Calculated properties

Calculations on BaSrAuGe2Si (space group Fmmm) with r2SCAN yield a ⟨V_Bader⟩(Ba) of 26.6 Å^3, a ⟨V_Bader⟩(Sr) of 20.7 Å^3, a ⟨V_Bader⟩(Au) of 29.8 Å^3, a ⟨V_Bader⟩(Ge) of 27.1 Å^3 and a ⟨V_Bader⟩(Si) of 24.5 Å^3. With r2SCAN, we obtain for Ca6Ga5Al (space group #65) a ⟨V_Bader⟩(Ca) of 14.8 Å^3, a ⟨V_Bader⟩(Ga) of 34.0 Å^3 and a ⟨V_Bader⟩(Al) of 34.2 Å^3. Calculations on RbUBr6 (space group #148) with r2SCAN+rVV10 yield a ⟨V_Bader⟩(Rb) of 30.6 Å^3, a ⟨V_Bader⟩(U) of 18.5 Å^3 and a ⟨V_Bader⟩(Br) of 37.7 Å^3. With r2SCAN, we obtain for LaY4Al (space group #123) a ⟨V_Bader⟩(La) of 38.7 Å^3, a ⟨V_Bader⟩(Y) of 28.3 Å^3 and a ⟨V_Bader⟩(Al) of 34.6 Å^3. With r2SCAN+rVV10, we obtain for C6H18ClN3O7S (space group #159) a ⟨V_Bader⟩(C) of 6.2 Å^3, a ⟨V_Bader⟩(H) of 3.3 Å^3, a ⟨V_Bader⟩(O) of 15.6 Å^3, a ⟨V_Bader⟩(N) of 12.2 Å^3, a ⟨V_Bader⟩(S) of 3.5 Å^3 and a ⟨V_Bader⟩(Cl) of 35.8 Å^3. With r2SCAN, we obtain for Ba3PtAu (space group #65) a ⟨V_Bader⟩(Ba) of 33.7 Å^3, a ⟨V_Bader⟩(Pt) of 43.2 Å^3 and a ⟨V_Bader⟩(Au) of 50.2 Å^3. Calculations on NH4CrF4 (space group P42/mbc) with r2SCAN+U+rVV10 yield a ⟨V_Bader⟩(N) of 14.3 Å^3, a ⟨V_Bader⟩(H) of 2.6 Å^3, a ⟨V_Bader⟩(Cr) of 7.3 Å^3 and a ⟨V_Bader⟩(F) of 13.6 Å^3. With r2SCAN, we obtain for Ca2MgAu6 (space group #164) a ⟨V_Bader⟩(Ca) of 13.7 Å^3, a ⟨V_Bader⟩(Mg) of 5.8 Å^3 and a ⟨V_Bader⟩(Au) of 25.6 Å^3.